crystal, space group, system, experimental value, method, remark, result
orthorhombic KO, Cmce, "(110) face, 7.2 Å thin film", -, LDA, doubtful: it includes the strain energy of another functional's geometry, E_surf 0.49 J m-2
rhombohedral Ta3WC3, R3m, "(11-20) face, 6.1 Å thin film", -, PBEsol, -, E_surf 3.55 J m-2
hexagonal CaMg6Y, P-6m2, -, -, r²SCAN-L, -, density of states within about 0.4 eV of the Fermi energy 0.685 states/eV per atom
Zr2AsN, -, "(110)-oriented film, roughly 8 Å in thickness, a {100} face of the cubic parent, outermost arsenic substituted with carbon", -, PBEsol, -, mean nearest-neighbour distance 2.293 Å; thickness between the outermost atoms 4.857 Å; distance from a substituent to the closest unsubstituted atom of the slab 2.338 Å
monoclinic La4Zn4Si3Ge, C2, -, -, HSE06, -, E_f -0.70 eV per atom
rhombohedral KBiSeTe, R3m, -, -, HSE06, -, theoretical smallest valence-to-conduction band gap at the same k-point 1.951 eV
orthorhombic Hf3TiC4, Cmce, -, -, PBEsol, -, E_f -0.41 eV per atom
V6Au, R-3, "(10-10) surface, 6.4 Å film", -, r²SCAN+D3(BJ)-ATM+SOC, -, work function φ 4.35 eV
monoclinic LaY3S6, P2_1/m, "(010) face, 4.0 Å thin film", -, PBEsol, -, EA 3.60 eV
tetragonal KMnCl3, P4/mbm, -, "KMnCl3 (β, Pnma): ordered moment 3.78 μB (for Mn, spiral magnetic structure)", PBEsol, not the ground state, elastic constant C44 16.98 GPa; maximum atom-resolved spin moment 4.441 μ_B; Poisson's ratio νH in the Hill approximation 0.301; isotropic aggregate VP 4.596 km s⁻¹; aggregate shear-wave velocity VS 2.450 km s⁻¹; Debye temperature ΘD from the average sound velocity 282.8 K
hexagonal CrNi3, P6_3/mmc, "neutral Cr-site vacancy, 24-atom simulation cell", -, PBEsol, -, density of states within about 0.4 eV of the Fermi energy 1.294 states/eV per atom; spin polarization near the Fermi level 7.96 %; total magnetic moment per cell 2.353 μ_B; maximum atom-resolved spin moment 1.348 μ_B
In2Ga4As3Sb3, P31m, "(10-10) surface, 6.4 Å film", -, PBEsol, -, ionization energy 5.01 eV